According to r2SCAN0, K2Zn3O4 (space group C2/c) has a calculated widest gap in the density of states around EF of 4.093 eV and a calculated gap between the highest occupied and lowest unoccupied levels of 4.093 eV. In experiments on MoC (phase not stated), the band gap is 0 eV (a metal, no gap). At the WC level, gamma-MoC shows a calculated band gap of 0.00 eV. At the HSE06 level, the (010) surface of ZnSnAsSb (space group Cc) (8.6 Å film) shows an ionisation energy of 5.10 eV. According to r2SCAN, Ge substituting for Al (next to 6 Al, 4 Ni and 4 Ru) in RuRhNiAl₃ (space group P4mm) (1 out of 12) has an energy of substitution of 1.04 eV. At the LDA level, a neutral Se vacancy (next to 3 Cu and 1 Si) in Cu2SiSe3 (space group Imm2) (30-atom cell) shows a DOS near EF (about ±0.4 eV) of 0.166 states/eV per atom. According to TASK, the InGa₂Sb₃ (110) surface (space group Cmc2₁) (film thickness 8.6 Å) has an ionisation energy of 4.85 eV. According to LDA, Bi substituting for Se in Cd3Se2Te (space group Imm2) (1 in 10) (remark: doubtful: it includes the strain energy of another functional's geometry) has an energy of substitution of 2.27 eV. According to v2-sregTM, SrAu₂AgGe (space group Imm2) has a DOS near EF (about ±0.2 eV) of 0.432 states/eV per atom. At the PBEsol level, LaTa2Ru3 (space group P4/mmm) shows a mean atomic volume of 17.5 A^3/atom. At the r2SCAN level, In substituting for Mg in MgCu₂Zn₄ (space group I4/mmm) (1 out of 4) shows a DOS near EF (about ±0.4 eV) of 0.289 states/eV per atom. According to PBEsol, Sc₂SnO₂ (space group I4/mmm) has a DOS near EF (about ±0.2 eV) of 0.202 states/eV per atom. At the optB88-vdW level, a neutral Ru-on-Pt antisite (5-fold site) in Ca₂RuPt₃Si₄ (space group P4̄m2) (cell size N_atoms = 30) shows a DOS near EF (about ±0.4 eV) of 0.434 states/eV per atom. At the r2SCAN level, the HfPdNi (110) surface (space group I4mm) (film thickness 9.3 Å) shows a work function Φ of 4.24 eV. At the optB86b-vdW level, Sc₃NO₃ (space group P2₁/m) shows a calculated widest gap in the density of states around EF of 1.176 eV and a calculated gap between the highest occupied and lowest unoccupied levels of 1.176 eV. According to rMS-RPBEl, the IrCu₈ (100) surface (space group I4/mmm) (film thickness 7.6 Å) has a work function Φ of 4.28 eV. At the vdW-DF3-opt1 level, LaInAl (space group P6̄m2) shows a DOS near EF (about ±0.2 eV) of 0.522 states/eV per atom and a mean Fermi speed of 4.942 10⁵ m/s.